Compound, Space group, Method, Remark, net magnetic moment μ [Bohr magnetons per atom]
orthorhombic Cd4Te3Se, "Pmm2, no. 25", r2SCAN+rVV10, -, 0.00
tetragonal Fe3Pt4Cu, "P4/mmm, no. 123", r²SCAN, -, 1.42
orthorhombic Pr2MgGe3, "Pnma, no. 62", r²SCAN, 4f moments left out, 0.00
tetragonal RbNbO3, "P4mm, no. 99", HSEsol, -, 0.00
half-Heusler ScRhTe, -, r2SCAN+rVV10, -, 0.00
rhombohedral Sr4CaO5, "R-3m, no. 166", r²SCAN, -, 0.00
monoclinic MnNiSi2, "P21/m, no. 11", r²SCAN, -, 0.00
tetragonal Zr4TiSiSb2, "I4/mcm, no. 140", r²SCAN, the magnetic order is undecided, 0.00
AgTa2Te4, Pm, r²SCAN, -, 0.00
tetragonal Ti3Mn2Hg, "P4/mmm, no. 123", r²SCAN, -, 0.00
orthorhombic In4SeS5, "Pmmn, no. 59", r2SCAN+rVV10, -, 0.00
hexagonal Tc3Co, "P63/mmc, no. 194", r²SCAN, the magnetic order is undecided, 0.15